DFT results

SevenNet-l3i5+D3(BJ) (machine-learned potential) gives SiGe3O8 (Cc) an excess enthalpy over a mechanical mixture of C2/c SiO2 and C2/c GeO2 of 8.578 meV atom⁻¹.